crystal & symmetry & method & remark & compression modulus [GPa] \\
\hline
CaMg2NSb & P4/mmm & DFT-PBEsol & - & 73 \\
lutetium orthotantalate (LuTaO$_{4}$) & I$\bar{4}$m2 & MACE-MPA-0 (machine-learned potential) & doubtful: the cell is unstable against strain in DFT & 170 \\
Cu1 Ge2 Ni1 Y1 & I$\bar{4}$m2 & PET-OMat-S (machine-learned potential) & - & 110 \\
Mg3CuAg2 & P4/mmm & PET-MAD-S 1.6 (machine-learned potential) & - & 70 \\
As2 Ba1 Mn2 O1 & P4/mmm & SevenNet-l3i5 (machine-learned potential) & - & 60 \\
Ag4 Sc3 Y1 & Im$\bar{3}$m & DFT-PBEsol & - & 86 \\
ZrVPb & I4/mmm & PET-MAD-S 1.6 (machine-learned potential) & - & 105 \\
Ca1 Ir1 Rh1 & Imma & MACE-MPA-0 (machine-learned potential) & - & 138 \\